With r2SCAN+rVV10, we obtain for AgI2 (space group R-3m) a volume of 34.5 Å³/atom.
Calculations on Pd2SmP2 (space group I4/mmm) with r2SCAN (remark: 4f moments left out) yield a net moment of 0.00 μB/atom.
With r2SCAN, we obtain for Ta2SrBa3O9 (space group P321) an energy of formation of -3.28 eV/atom.
Calculations on TiTaO4 (space group C2/m) with r2SCANh yield a largest atomic moment of 0.42 μB, a magnetisation of 0.15 T and a lead of parallel spins over the best other order of 6 meV per magnetic atom.